First-principles data

* Tl2Cu9Se6 in P422, tetragonal, element: Cu, temperature: 600, vacancies: 0: PET-MAD corrected by r2SCAN, by classical dynamics log Cu tracer diffusivity (or upper bound) in the defect-free crystal at 600 K -5.65 log₁₀ of cm²/s
* Cu6Ga4S9 in P1, triclinic, element: Cu, temperature: 600, vacancies: 0: PET-MAD corrected by r2SCAN, by classical dynamics log Cu tracer diffusivity (or upper bound) in the defect-free crystal at 600 K -5.79 log₁₀ of cm²/s, log₁₀ σ_Cu (ionic, 600 K, perfect crystal, MD with DFT-corrected potential, value or upper limit) -0.98 S/cm, activation energy for Cu diffusion in the perfect crystal from MD with a DFT-corrected potential 0.22 eV